Simulation summary

Compound, Space group, System, Theory, Result
tetragonal Fe-Co-Ni compound Fe2Co3Ni3, P-4m2, +0.5% biaxial strain in the (001) plane, DFT-LDA, spin polarization ratio near the Fermi energy -30.09 %; maximum local spin moment 2.572 μ_B; strain-induced change in total energy 0.351 meV atom⁻¹; mean in-plane stress (negative in compression) 1.409 GPa
Li2InAl, Fm-3m, -, GGA-PBE, minimum optical phonon frequency ω_min at the Γ point (imaginary modes negative) 135.1 1/cm
PbGeCSi, Pm, +1.5% biaxial strain in the (001) plane, GGA-PBEsol, strain-induced change in total energy 2.989 meV atom⁻¹; mean in-plane stress (negative in compression) 1.440 GPa
InP, P63/mmc, -, DFT-LDA, N(E) within ~0.2 eV of EF 0.349 states/eV per atom; mean Fermi velocity ⟨vF⟩ 7.276 10⁵ m/s; energy difference ΔE with respect to the zincblende phase 252.8 meV atom⁻¹